When CoSe [P63/mmc] (on the lattice of CrSe) is calculated with PBEsol, the mean distance to the nearest neighbour is 2.568 Å and the mean distance from the Co site to its 8 nearest neighbours is 2.649 Å.